LiAlSe2 (Pna21) by r²SCAN+rVV10 → bulk modulus 42 GPa
cubic ZrPdSn (F4̄3m, no. 216) by r²SCAN+rVV10 → bulk modulus 133 GPa